| crystal | symmetry | functional | colour CIELAB (L*) | colour CIELAB (a*) | colour CIELAB (b*) | colour CIELAB (C*) |
|---|---|---|---|---|---|---|
| tetragonal MgAu4Zn2 | I4/mmm | DFT (r2SCAN) | 91 | 0.00 | 6 | 6 |
| Cu4GaTe5 | R3m | r²SCAN+rVV10 | 48 | 11 | -4 | 12 |
| hexagonal LaPd6Al4 | P-6m2 | DFT (r2SCAN) | 76 | 1 | -1 | 1 |
| monoclinic Cu6Au2Ga | C2/m | DFT (r2SCAN) | 86 | 1 | 6 | 7 |